First-principles data

formula	symmetry	case	functional	workfunction [eV]
CrMn3Te8	R-3m	sheet, 2 layers	r²SCAN+rVV10	5.1